compound, space group, case, method, remark, result
CaCdZn6S8, P-42m, -, PBE+D3(BJ), -, hole effective mass mh* harmonically averaged over directions 0.535 m₀
Cs2ZnBr4 (cesium zinc bromide), "Pnma, No. 62", "+1.5% [010] uniaxial strain, lateral dimensions fixed", DFT (PBE), -, hole effective mass mh* harmonically averaged over directions 1.293 m₀; total energy per atom referenced to zero strain 0.288 meV atom⁻¹; uniaxial stress (tension positive) 0.219 GPa
Y4MgZnSe8 (yttrium magnesium zinc selenide), "F-43m, No. 216", -, GLLB-SC, -, hole effective mass mh* harmonically averaged over directions 0.512 m₀
AlB2GaN4, "Amm2, No. 38", "+2% [001] uniaxial strain, lateral dimensions fixed", PW91, -, hole effective mass mh* harmonically averaged over directions 0.631 m₀
SnPbSSe, P3m1, -, DFT-LDA, -, hole effective mass mh* harmonically averaged over directions 0.196 m₀
sulvanite-type Cu3TaSe4, P-43m, +2.4% uniaxial strain along [111], LDA+U, -, hole effective mass mh* harmonically averaged over directions 0.559 m₀; total energy per atom referenced to zero strain 1.866 meV atom⁻¹; uniaxial stress (tension positive) 1.179 GPa
Al2As2InSb, "Imm2, No. 44", -, r2SCAN meta-GGA, -, hole effective mass mh* harmonically averaged over directions 0.178 m₀
GaAl3O6 (gallium aluminum oxide), "Cm, No. 8", -, DFT (PBE), -, hole effective mass mh* harmonically averaged over directions 0.742 m₀
GaB3N2P2, P3m1, -, GLLB-SC, -, hole effective mass mh* harmonically averaged over directions 0.120 m₀
Li5PO, F-43m, -, PBE+D3(BJ), -, hole effective mass mh* harmonically averaged over directions 0.284 m₀
CdMnS2 (cadmium manganese sulfide), "Cm, No. 8", +1.2% axial strain in the [100] direction, DFT (PBE), doubtful, hole effective mass mh* harmonically averaged over directions 0.871 m₀
Ba4Y2ScSbSe10, Cm, -, DFT (PBEsol), -, hole effective mass mh* harmonically averaged over directions 1.849 m₀
HfGeTi2O8, Pmm2, -, PBE+D3(BJ), -, hole effective mass mh* harmonically averaged over directions 2.355 m₀
Ge2HfO8Sn, "I-4, No. 82", "+1.6% [001] uniaxial strain, lateral dimensions fixed", DFT (PBEsol), doubtful, hole effective mass mh* harmonically averaged over directions 1.133 m₀
MgZnIn4O8 (magnesium zinc indium oxide), "F-43m, No. 216", -, DFT (PBEsol), doubtful, hole effective mass mh* harmonically averaged over directions 1.670 m₀
SbScSe3, "R3m, No. 160", -, DFT-LDA, -, hole effective mass mh* harmonically averaged over directions 0.619 m₀; Hill shear modulus 27.23 GPa; E_Hill 67.59 GPa; c11 98.61 GPa; c12 29.48 GPa
vacancy-ordered double perovskite Cl6Cs2Sn, -, (110)-plane biaxial strain: -3%, PBE+D3(BJ), doubtful, hole effective mass mh* harmonically averaged over directions 2.020 m₀
ScInAlN3 (scandium indium aluminum nitride), "C2/m, No. 12", (100)-plane biaxial strain: -3.6%, DFT-LDA, doubtful, hole effective mass mh* harmonically averaged over directions 0.448 m₀; total energy per atom referenced to zero strain 38.30 meV atom⁻¹
Y3Sc2InN6 (yttrium scandium indium nitride), "Pm, No. 6", shear strain of +3.6% between the [100] and [010] directions, DFT (PBE), -, hole effective mass mh* harmonically averaged over directions 0.440 m₀
BaSrZr2O6 (barium strontium zirconium oxide), "Amm2, No. 38", +1.2% axial strain in the [001] direction, AM05, -, hole effective mass mh* harmonically averaged over directions 1.338 m₀
Pb2ZrSnO6 (lead zirconium tin oxide), "Pmm2, No. 25", -, DFT (PBEsol), -, hole effective mass mh* harmonically averaged over directions 0.632 m₀
Ga5AlAs6 (gallium aluminum arsenide), "R3, No. 146", -, DFT (PBEsol), -, hole effective mass mh* harmonically averaged over directions 0.113 m₀
AgInI2 (silver indium iodide), -, "nanosheet, +0.8% uniaxial strain along the shortest lattice vector", LAK, doubtful, hole effective mass mh* harmonically averaged over directions 0.826 m₀
Pb2HfSnO6 (lead hafnium tin oxide), "P4/mmm, No. 123", -, DFT (PBE), -, hole effective mass mh* harmonically averaged over directions 1.701 m₀
Al2AsGa2Sb3, "R3m, No. 160", "-2.25% [0001] uniaxial strain, lateral dimensions fixed", DFT-LDA, -, hole effective mass mh* harmonically averaged over directions 0.121 m₀; total energy per atom referenced to zero strain 5.169 meV atom⁻¹; uniaxial stress (tension positive) -2.807 GPa
Si5GeN8, Pm, -1.5% biaxial strain in the (001) plane, DFT (PBE), -, hole effective mass mh* harmonically averaged over directions 1.194 m₀; total energy per atom referenced to zero strain 6.922 meV atom⁻¹; direction-averaged in-plane stress σip (positive for tension) -6.739 GPa
S4SeZn5, "R3m, No. 160", at 6 GPa, PBE+D4, -, hole effective mass mh* harmonically averaged over directions 0.404 m₀
NaSi (sodium silicide), "C2/c, No. 15", (001)-plane biaxial strain: +2.4%, DFT (PBEsol), doubtful, hole effective mass mh* harmonically averaged over directions 0.802 m₀
Sn3N4 (tin nitride), "I-43d, No. 220", at 15 GPa, rSCAN, -, hole effective mass mh* harmonically averaged over directions 0.824 m₀
high quartz (O2Si), -, "+1.5% [1-100] uniaxial strain, lateral dimensions fixed", DFT-LDA, doubtful, hole effective mass mh* harmonically averaged over directions 2.457 m₀
Cd6Se5Te, "R3, No. 146", +1% axial strain in the [0001] direction, r2SCAN+D3(BJ), -, hole effective mass mh* harmonically averaged over directions 0.269 m₀
InGa3Se4, Cm, -1.6% biaxial strain in the (100) plane, rev-vdW-DF2, -, hole effective mass mh* harmonically averaged over directions 0.207 m₀; total energy per atom referenced to zero strain 4.331 meV atom⁻¹; direction-averaged in-plane stress σip (positive for tension) -1.614 GPa